La3PdN in Pnma / r2SCAN / mass density: 7.16 g/cm3 / cohesive energy Ec: 5.11 eV per atom / total DOS at the Fermi energy: 0.861 per eV per atom